Computed values

Task: estimate the r2SCAN result for K$_{2}$InGaO$_{4}$ (I$\bar{4}$, #82).
Answer: V/N 16.4 Å^3/atom

Task: estimate the r²SCAN+rVV10 result for 121Sb Mössbauer spectroscopy of Cs$_{2}$SnSb (Pmc2$_{1}$, #26).
Answer: ⟨δ⟩ relative to InSb 0.14 mm/s